| Formula | Space group | Case | Functional | Result |
|---|---|---|---|---|
| Ra2GeO4 | #139 | (001) surface plane, 13.3 Å thin film | HSE06 hybrid DFT | average nearest-neighbour interatomic distance 2.163 Å; slab thickness d between the centres of the outermost atoms 10.58 Å; shortest interatomic distance d_min 1.828 Å |
| ordered Sn0.5Ge0.5Se2 | #10 | two-dimensional (2D) nanosheet, 2 layers thick | r²SCAN+D3(BJ) | average nearest-neighbour interatomic distance 2.599 Å; vertical distance between the top and bottom atoms 9.302 Å; average interlayer spacing 6.197 Å |
| Ga5Co4Fe | #123 | (110) surface plane, 8.0 Å thin film | DFT (PBEsol) | average nearest-neighbour interatomic distance 2.411 Å; slab thickness d between the centres of the outermost atoms 6.659 Å; shortest interatomic distance d_min 2.377 Å |
| In3Zr3Sc | #176 | (0001) surface plane, 12.2 Å thin film | r2SCAN meta-GGA | average nearest-neighbour interatomic distance 3.016 Å; slab thickness d between the centres of the outermost atoms 10.05 Å; shortest interatomic distance d_min 2.940 Å |
| Sn2Ca2AsP | - | thin (110)-oriented layer, t ≈ 12 Å, outermost Ca atoms replaced with Sr | DFT (PBEsol) | average nearest-neighbour interatomic distance 2.638 Å; vertical distance between the top and bottom atoms 9.168 Å; distance from a substituent to the closest unsubstituted atom of the slab 2.950 Å |
| Al3CoLa3Si2 | #189 | (10-10) surface plane, 18.4 Å thin film | r2SCAN meta-GGA | average nearest-neighbour interatomic distance 2.736 Å; slab thickness d between the centres of the outermost atoms 17.32 Å; shortest interatomic distance d_min 2.596 Å |
| Zn2Hg2CdTe5 | #5 | (100) surface plane, 10.0 Å thin film | HSE06 hybrid DFT | average nearest-neighbour interatomic distance 2.616 Å; slab thickness d between the centres of the outermost atoms 10.03 Å; shortest interatomic distance d_min 2.455 Å |
| Al2Co3W | #123 | (101) surface plane, 5.3 Å thin film | DFT (PBEsol) | average nearest-neighbour interatomic distance 2.383 Å; slab thickness d between the centres of the outermost atoms 4.435 Å; shortest interatomic distance d_min 2.345 Å |